Simulation summary

Within PBEsol on r2SCAN+rVV10 geometries, a freestanding HfO2 membrane with (-101) faces and 8 cation layers, derived from the monoclinic P21/c polymorph (at -3% biaxial strain, bare) (remark: not checked against measurements) is found to have a γ_surf (mean of both faces, relative to the equally strained crystal) of 1.45 J/m², a total energy minus that of the strain-free bulk P21/c structure of 431.2 meV per cation, a bulk energy difference ΔE (equally strained parent crystal minus unstrained monoclinic P21/c) of 63.3 meV per cation and an absolute electrostatic potential energy difference between the vacuum regions on either side of the slab of 0.00 eV. a vacuum-separated Hf0.5Zr0.5O2 (010) slab containing 4 cation planes and constructed from the non-centrosymmetric orthorhombic structure (space group Pca2_1) (polar axis c, Hf and Zr in alternate planes, in-plane lattice relaxed, with areas as cut, bare) was studied in PBEsol on r2SCAN+rVV10 geometries (remark: not checked against measurements), where its γ_surf (mean of both faces) equals 1.76 J/m², its energy with respect to the bulk monoclinic (P21/c) phase equals 785.2 meV per cation, its energy of the uncleaved crystal above the bulk monoclinic phase (space group P21/c) equals 55.2 meV per cation and its absolute electrostatic potential energy difference between the vacuum regions on either side of the slab equals 0.00 eV.